DFT results

DFT-LDA run on α-ZrSi (Pnma), (001) slab, 5.3 Å slab finished: average DOS within approximately ±0.2 eV of the Fermi level = 1.035 states/eV per atom
r2SCAN+D3(BJ) run on TaSSe (P21/m) finished: average DOS within approximately ±0.2 eV of the Fermi level = 0.451 states/eV per atom
vdW-DF run on LaCo2Ge (R-3m) (remark: doubtful) finished: average DOS within approximately ±0.2 eV of the Fermi level = 0.721 states/eV per atom
DFT (PBEsol) run on TiNbC2 (P4/mmm), (110) surface, 8.8 Å film finished: average DOS within approximately ±0.2 eV of the Fermi level = 0.231 states/eV per atom